Simulation summary

| Formula | Space group | System | Functional | Remark | Result |
|---|---|---|---|---|---|
| Sr2OBr2 | Cmmm | - | DFT (PBE) | doubtful: it includes the strain energy of another functional's geometry | ΔHf -2.28 eV/atom |
| Heusler TiRu2Al | Fm-3m | - | DFT-LDA | - | N(E) within ~0.2 eV of EF 0.865 states/eV per atom; average electron speed at the Fermi level 3.456 10⁵ m/s |
| BaCaMg2Zn2 | Amm2 | (100) biaxial strain, ε∥ = +2%, ε⊥ = 0 | DFT (PBE) | - | mean nearest-neighbour distance 3.090 Å; minimum first-shell coordination distance d_min of Mg 2.904 Å; maximum distance from Mg to its first-shell neighbors 3.689 Å |
| Ca2PbSnF8 | P4mm | - | PBE+D3 | - | calculated bandgap 3.34 eV |